DFT results

According to HSEsol, cubic Mg2Si has a net magnetic moment μ of 0.00 μB/atom. At the r2SCAN level, GeVO4 [I41md] shows a net magnetic moment μ of 0.00 μB/atom. At the HSE06 level, Be2TeSe [I-42d] shows a net magnetic moment μ of 0.00 μB/atom. At the optB86b-vdW level, Y2B3C2 [Cmmm] shows a net magnetic moment μ of 0.00 μB/atom. At the r2SCAN+rVV10 level, Cu3PTe4 [Pmn21] shows a net magnetic moment μ of 0.00 μB/atom. According to HSE06, LiAlTe2 [I-42d] has a net magnetic moment μ of 0.00 μB/atom. At the r2SCAN+U level, Sr2CuWO6 [I4/m] shows a net magnetic moment μ of 0.00 μB/atom. At the r2SCAN level, SrWN3 [C2/m] shows a net magnetic moment μ of 0.00 μB/atom. At the HSE06 level, TaNbO4 [P21] shows a net magnetic moment μ of 0.00 μB/atom. According to r2SCAN+rVV10, Nd4HgTe3 [Cmmm] (remark: 4f moments left out) has a net magnetic moment μ of 0.00 μB/atom. According to r2SCAN, SrCoGe3 [I4mm] has a net magnetic moment μ of 0.00 μB/atom. At the r2SCAN level, TiTa2C [Cmmm] shows a net magnetic moment μ of 0.00 μB/atom.